Relaxed structures from a DFT study of the aqueous cleavage of the Si-N bond of Si(NHSiH3)(NH2)2-NHSiH3 (a cluster model of silicon nitride) by water; 3 further explicit waters

They can include metastable forms and fragments. Learned potentials proposed many of the starting structures.

An intermediate (20 H, 4 N, 4 O and 3 Si atoms, singlet), relaxed in B3LYP-D4 in a continuum of water:
31
pbc="F F F"
N -0.234 1.171 2.065
Si 0.103 0.485 0.524
N 1.561 1.858 0.28
N -1.454 -0.86 0.879
Si -2.103 -1.59 -0.622
N -0.815 1.145 -0.817
Si -2.085 2.3 -0.705
O 1.112 -0.719 0.182
O 0.634 -3.264 0.559
O 1.8 -0.968 -2.362
O 3.591 -0.729 1.08
H 0.36 1.873 2.496
H -0.863 0.754 2.743
H 0.737 -3.682 -0.308
H 1.242 2.827 0.375
H -1.102 -1.582 1.516
H -3.213 -0.737 -1.094
H -1.053 -1.729 -1.644
H -2.641 -2.93 -0.28
H -0.334 1.121 -1.718
H -2.728 2.447 -2.037
H -1.649 3.657 -0.267
H -3.099 1.837 0.277
H 0.825 -2.286 0.4
H 2.337 1.726 0.936
H 4.15 -0.643 0.294
H 2.649 -0.714 0.728
H 1.963 1.772 -0.657
H -2.216 -0.394 1.385
H 1.527 -0.872 -1.401
H 0.998 -1.276 -2.808

An intermediate (20 H, 4 N, 4 O and 3 Si atoms, singlet), relaxed in B3LYP-D4 in a continuum of water:
31
pbc="F F F"
N 0.285 1.096 1.439
Si 0.518 0.538 -0.183
N 2.32 1.428 -0.163
N -1.304 -0.336 -0.109
Si -1.924 -0.869 -1.708
N 0.018 1.491 -1.559
Si -1.043 2.852 -1.548
O 1.246 -0.875 -0.558
O 1.15 -2.812 1.036
O 1.613 -1.07 3.007
O -1.372 -2.773 1.535
H 0.836 1.868 1.808
H -0.632 1.085 1.877
H 1.656 -3.599 0.792
H 2.283 2.445 -0.04
H -1.293 -1.149 0.542
H -2.686 0.245 -2.308
H -0.815 -1.307 -2.572
H -2.84 -2.009 -1.46
H 0.696 1.508 -2.324
H -1.562 3.097 -2.917
H -0.403 4.113 -1.079
H -2.172 2.558 -0.631
H 1.201 -1.712 0.074
H 2.924 1.055 0.577
H -0.381 -2.908 1.33
H -1.84 -3.42 0.988
H 2.813 1.258 -1.044
H -1.987 0.312 0.303
H 1.179 -0.309 2.565
H 1.517 -1.801 2.331
